Task: estimate the r²SCAN result for a Be_{i} center in palladosilicide (palladium silicide) (remark: with the framework broken).
Answer: Be–host binding energy for a single guest atom 0.10 eV

Q: What does r²SCAN give for HfCoSi in Pnma?
A: The volume per atom is 14 Å^3/atom.

Q: What does HSE06 give for Ga5O12Yb3 in Ia-3d, #230?
A: The calculated band gap Eg is 4.8 eV.

Q: What does r²SCAN give for A15 AuTi3 (remark: the magnetic order is undecided)?
A: The largest local moment is 0.29 Bohr magnetons, the μ_0M_s is 0.00 T, the abs(P(EF)) is 0.00 % and the energy change from FM to the most stable non-FM ordering is -5 meV per magnetic atom.

Task: estimate the r²SCAN result for a (11-1)-oriented Ba9Nb10O30 surface in P-1, #2.
Answer: workfunction 2.4 eV

Q: What does r²SCAN+rVV10 give for Ag8Hg16In7Se32Tc in P1, #1 (remark: the magnetic order is undecided)?
A: The net magnetic moment μ is 0.0 Bohr magnetons per atom.

Q: What does HSE06 give for Cs2Mg2O12W3 in P2_13, #198?
A: The calculated band gap Eg is 6.4 eV.

Q: What does r²SCAN+D3 give for BN (boron nitride) in Fmm2, #42?
A: The calculated ΔE (lowest direct gap − fundamental gap, free-standing 1L) is 0.12 eV, the single-layer E_vac − E_VBM (E_vac − EF for a metal) is 6.03 eV, the vacuum level difference across the freestanding monolayer is 0.00 eV, the calculated ΔEg (free-standing 1L − bulk) is 1.28 eV and the areal magnetization of an isolated monolayer is 0 μB per nm².

Task: estimate the DD-RSH-CAM with spin-orbit coupling result for 2H-LiS2Ta in P6_3/mmc, #194.
Answer: calculated DD-RSH-CAM minimum direct gap minus fundamental gap 0.96 eV

Q: What does r²SCAN give for H-type lanthanum disilicate?
A: The elongation of the Wulff shape is 1.097, the flatness of the equilibrium crystal shape is 1.02, the largest {hkl} Wulff area fraction is 32 %, the weighted surface energy γ̄ (Wulff shape) is 0.81 J/m^2, the formation energy of a 5 nm nanoparticle is -3.394 eV atom⁻¹ and the equilibrium crystal shape (ECS) sphericity Ψ is 0.83.

Task: estimate the r²SCAN result for a (010)-oriented CrF32Hg7Rb16 surface in P4/mmm, #123.
Answer: specific surface energy 0.2 J/m^2

Task: estimate the r²SCAN result for a (10-10)-oriented D019 Fe3Sn surface in P6_3/mmc, #194.
Answer: specific surface energy 1.2 J/m^2

Q: What does r²SCAN give for C3Co2Tb4 in P2/m, #10?
A: The heat of formation is -0.4 eV atom⁻¹.

Q: What does r²SCAN give for CdGeIn2N4 in Pmn2_1, #31 (remark: without LO-TO splitting)?
A: The highest-frequency Γ mode without LO–TO splitting is 714 cm-1.

Q: What does PBEsol give for Sb3Ti5 in Pnma, #62?
A: The incompressibility is 121 GPa.

Q: What does LDA give for Mg4RhAg3 in P4/mmm (compare: elements)?
A: The volume V calculated within the local density approximation (LDA) is 16.17 Å^3/atom and the LDA formation energy is -0.329 eV atom⁻¹.

Q: What does r²SCAN give for OSc3Sn in P4/mbm, #127?
A: The area fraction of {001} facets in the Wulff shape is 13.6 %.

Q: What does r²SCAN+U give for Ba8Co7O21 in Cc, #9?
A: The theoretical density is 6.00 g/cc and the ΔE vs. competing phases is 23 meV per atom.

Q: What does HSE06, as a correction to r²SCAN+U+rVV10 give for the (010) surface of La2NiTiO6 in P21/c?
A: The ionisation energy calculated with HSE06 is 6.77 eV and the E_vac − E_CBM (HSE06, most stable face) is 2.24 eV.

Task: estimate the r²SCAN result for AuO4Rb4 in I4/m, #87.
Answer: incompressibility 27 GPa

Q: What does r²SCAN give for a neutral V_{O} center in perovskite cadmium hafnate?
A: The change in net spin moment caused by a single vacancy is 0.00 Bohr magnetons.

Task: estimate the a learned potential, on slabs that it relaxed and DFT didn't result for CeGaNi2 in Pmma, #51.
Answer: area-weighted surface energy of the Wulff shape (MLIP-relaxed slabs, no DFT relaxation) 1.478 J/m^2, area fraction of the dominant facet family in the Wulff shape (MLIP-relaxed slabs, no DFT relaxation) 31 %, flatness of the Wulff construction from slabs optimized with a machine-learned interatomic potential and not with DFT 1.43, equilibrium crystal shape (ECS) elongation from MLFF-relaxed slabs without DFT relaxation 1.13 and equilibrium morphology sphericity (slabs optimised by ML potential, not by DFT) 0.93

Q: What does HSE06 give for Ag2CdGeS2Te2 in C2, #5?
A: The calculated band gap Eg is 1.0 eV.

Q: What does RPBE give for a (0001)-oriented AsCuGeSe surface in R3m, #160?
A: The DFT-RPBE CO adsorption energy is -0.57 eV.

Task: estimate the r²SCAN result for BaGe2Pt in Cmcm, #63.
Answer: net magnetic moment μ 0.0 Bohr magnetons per atom

Q: What does r²SCAN+rVV10 give for In36PdSe18Te17 in P3m1, #156?
A: The net magnetic moment μ is 0.0 Bohr magnetons per atom.

Q: What does r²SCAN give for InMg2 in P-62m, #189?
A: The theoretical density is 4.02 g/cc, the ΔE vs. competing phases is -7 meV per atom, the E_coh per atom is 2.07 eV atom⁻¹ and the N(EF) is 0.32 per eV per atom.

Q: What does r²SCAN+U give for a (2-1-12)-oriented F6Mn2Sr surface in P-31m, #162?
A: The specific surface energy is 0.5 J/m^2.

Task: estimate the the study of a molecule's splitting in DFT (r²SCAN, on a path from the gas that only a learned potential relaxed) result for a (100)-oriented orthorhombic zinc silicon nitride surface in Pna2_1, #33 (remark: on (100)).
Answer: r2SCAN activation energy for H2 dissociation from the gas phase 0 eV

Task: estimate the r²SCANh result for Al18In17P36Si in Pm, #6.
Answer: theoretical density 3.65 g/cc and ΔE vs. competing phases 33 meV per atom

Q: What does HSE06 (on a learned potential's structures, which DFT didn't relax again where its forces were small, with any size correction from that potential's own relaxations, and in HSE06's lattice) give for Mg2O3Zn in P-3m1, #164?
A: The lowest barrier to long-range interstitial Cu migration with the HSE06 hybrid functional is 0.147 eV.

Task: estimate the r²SCAN result for Cu2GaGePS3 in Cm, #8.
Answer: heat of formation -0.5 eV atom⁻¹